First-principles data

According to ωB97X-D3(BJ), the transition state of the gas-phase reaction MoCp2 + Si(OH)2(OSiH3)2 → MoH(OSi(OH)(OSiH3)2)Cp2 (singlet path; second reactant: a molecular model of a geminal silanol; surface modeled: silica) has a bond-breaking H···O distance of 1.20 Å, a Mayer bond order of the scissile hydrogen–oxygen bond of 0.42, a length of the forming Mo–H bond of 1.80 Å, a Mo–H Mayer bond order (forming bond) of 0.45, a length of the forming Mo–O bond of 2.22 Å and a Mo–O Mayer bond order (forming bond) of 0.32.
According to HSE06 hybrid DFT, F on O's site next to Ge on Zr's site in monoclinic ZrO2 in P21/c (in its lowest form at each charge) (remark: not checked against measurements) has an ε(+1/-1) − E_VBM at ΔV/V = -1.5% (hydrostatic) of 3.646 eV, an ε(+1/-1) − E_VBM at ΔV/V = +1.5% (hydrostatic) of 3.488 eV, a (+1/-1) charge transition level above the VBM at -2% biaxial strain in the (001) plane of 3.874 eV, a (+1/-1) charge transition level above the VBM at +2% biaxial strain in the (001) plane of 3.355 eV, a defect level E(+1/-1) − Ev, uniaxially stressed along [100] to -1% strain of 3.618 eV and a defect level E(+1/-1) − Ev, uniaxially stressed along [100] to +1% strain of 3.496 eV.
According to r2SCAN + T-matrix and Boltzmann transport, interstitial Cl in 4H-SiC in P63mc (4H polytype, charge +1, no free-carrier scattering, 1e20 defects/cm³, averaged over directions) (remark: this method missed its lab check on dopants that give free carriers; the defect's scattering is probably a little low) has a κL (300 K, massless defect, IFC perturbation only) of 297 W/(m K).
According to r2SCAN+rVV10//rev-vdW-DF2, SiH3Cl* → SiH3* + Cl* on Co/Si-terminated CoSi(100) with 3.4 preadsorbed CH2CHCH2 per nm² (periodic surface cell of 1.17 square nanometres) (remark: the same calculation in rev-vdW-DF2 missed its lab check on clean surfaces' barriers; the layer rearranges into a higher form than its reference, and a lower one may exist; the slab's lower magnetic state isn't used) has an ETS − E(separately adsorbed products) of 1.12 eV, a transition-state energy relative to the gas-phase reactant of -0.40 eV and a transition-state destabilization relative to the clean surface, both energies referenced to the gas (positive = less stable) of 0.94 eV.
At the rev-vdW-DF2 level, an ordered monolayer of the carboxylic acid C7H6O2 (R-COOH → RCOO* + H*, R = phenyl, H* on a surface anion) on bare α-Al2O3(1-102) (4.11 molecules per nm², 2 per cell) (remark: this kind of calculation missed its lab check; such tilts were far too large) shows a tail tilt ⟨θ⟩ from the surface normal of 28 degrees.
At the B3LYP-D4/C-PCM level, the third intermediate in the aqueous oxidation of the Ge-Si bond of GeH3-SiH3 (a cluster model of SiGe) by H2O2 with F⁻ (3 further explicit waters, etchant at 1 mol/L, its parts already together, multistep oxidation; at this point: with the bond broken and nothing in its place) shows a length of the Ge–Si bond to the leaving group of 6.055 Å.
According to r2SCAN-D4/SMD//B3LYP-D4, the aqueous oxidation of the Si-H bond of Si-H on the dimer of a nine-atom cage cut from Si(100) and capped with H (a cluster model of silicon) by peracetic acid (3 extra explicit waters, c(etchant) = 1 mol/L, oxidation in one step) (remark: this method missed its lab check; another saddle is lower in this method) has a Gibbs free energy of activation ΔG‡ at 25 °C for the greatest climb from the reactants or any previously reached minimum of 86.0 kJ/mol and a log10(k_Eyring/s⁻¹) per bond at 25 °C with 1 mol/L etchant of -2.3.
At the DD-PBE0 on HSE06 geometries level, a Ba dopant on a Hf site complexed with a Zr dopant on a Hf site in monoclinic HfO2 in P21/c (-1 charge state, S = 1/2, symmetry close to C1) (remark: this charge is never the stable one) shows a spin population summed over all Ba atoms of 0.02 electrons, a spin population summed over all Hf atoms of -0.03 electrons, a spin population summed over all O atoms of 1.00 electrons and a spin population summed over all Zr atoms of 0.00 electrons.
According to HSE06 on r2SCAN geometries, an In atom (neighbours O at 2.11, 2.13, 2.14, 2.14 and 2.18 Å; nearest metal Zn at 3.14 Å; 4.79 Å from the defect) at an O vacancy holding one H (charge 0; as H on metal; the missing O was bonded to 2 In and 1 Zn; nearest metals In at 2.1 Å, In at 2.2 Å, Zn at 2.8 Å, In at 3.5 Å and Zn at 3.7 Å) in amorphous In-Zn mixed oxide with a molar In-to-Zn ratio of 2:1 (remark: not checked against measurements; a learned potential made the glass; it may ionize in a larger cell; this method's Ga and In couplings were 30 to 70% too small in two measured radicals; the isotropic part lacks core polarization; this form is never the stable one in HSE06) has an isotropic part of the ¹¹⁵In hyperfine tensor of 84.6 MHz, a ¹¹⁵In hyperfine interaction along the principal axis of weakest coupling of 83.7 MHz, a ¹¹⁵In A-tensor principal value (middle by absolute value) of 84.1 MHz and a principal ¹¹⁵In hyperfine coupling constant of greatest magnitude of 85.8 MHz.
At the PW6B95-D3(BJ)//ωB97X-D3(BJ) level, the gas-phase ligand exchange TaI5 + TiCl4 → TaClI4 + TiCl3I (remark: not checked against measurements) shows a ΔHTS (298 K, singlet, step 1 of 2, vs. separated reactants) of -24.3 kJ/mol.
According to HSE06 hybrid DFT, interstitial hydrogen near the GeO2/Ge(110) heterointerface (host a-GeO2, depth from interface 2: 1.8 Å, bonded neighbors: 1 O at q = +1, 1 O at q = -1) (remark: one site in one model; the H stays a proton, with its electrons on the stack's own atoms; its depth differs with its charge; this method missed its lab check) has an effective correlation energy U_eff at charge state 0 of -0.42 eV.
According to binary-encounter-Bethe (BEB) theory on G0W0 levels//ωB97X-D3(BJ), gaseous AsH(NMe2) (name: (dimethylamido)hydridoarsenic) (remark: this method missed its lab check) has a σ_max (total electron-impact ionization) of 13.2 Å².
At the rev-vdW-DF2 level, acac dissociation from adsorbed Ir(acac)(CO)2 into Ir(CO)2* + acac* on Al-precovered Ir(111) (11.2 Al/nm²) (1.61 nm² cell, acac: acetylacetonate) (remark: this method missed its lab check on clean surfaces' barriers; the surface itself rearranges; the layer rearranges into a higher form than its reference, and a lower one may exist; the search may have missed a lower arrangement of the layer; no saddle was found on the path) shows a highest energy on the proposed pathway, relative to the vapor-phase reactant of -3.81 eV.
At the optB86b-vdW on r2SCAN geometries level, a Ni dopant on a Ta site in N3Ta4 in I4/mmm (rocksalt superstructure with ordered vacancies, minimum over the inequivalent sites) (remark: not checked against measurements) shows a Ni impurity formation energy, referenced to bulk Ni and bulk Ta of 1.54 eV.
According to HSE06 hybrid DFT, a Sb substitutional complexed with a native Si interstitial in diamond cubic Si in Fd-3m (spin state with total moment 0 μB for defect charge +1 and 1 μB for defect charge 0, metastable form of the defect at charge +1) (remark: it has rearranged away from the named sites; such values missed their lab check) has an energy released on relaxing charge state +1 from the equilibrium geometry of charge state 0 to its own of 0.04 eV, a Huang–Rhys factor in charge state +1, starting from the geometry of charge state 0 of 2.7, a 1D effective phonon energy ħΩ, charge +1, +1/0 CCD of 14 meV, an energy released on relaxing charge state 0 from the equilibrium geometry of charge state +1 to its own of 0.04 eV, a Huang–Rhys factor in charge state 0, starting from the geometry of charge state +1 of 2.8 and a 1D effective phonon energy ħΩ, charge 0, +1/0 CCD of 14 meV.
At the r2SCAN molecular dynamics level, the recoil ejection of SiCl from the surface of (100) face of Si0.5Ge0.5 with a dimer reconstruction of 2×1 periodicity and one chemisorbed chlorine per dimer atom (Si at z_top − 2.10 Å (z_top = highest atom), SiCl kicked as one unit along the outward normal, bonded to the surface via 2 Si-Si and 1 Si-Ge, A = 1.22 nm², T = 0 K) (remark: not checked against measurements; the threshold for a recoil of one of its atoms alone could be quite different) shows a min. recoil energy required for ejection of 8.49 eV and a recoil threshold in units of the frozen-atom removal energy of 1.41.